1. rhombohedral LiNiCuZnSb2 [R3m]: r²SCAN+rVV10 net moment 0.0 μB/atom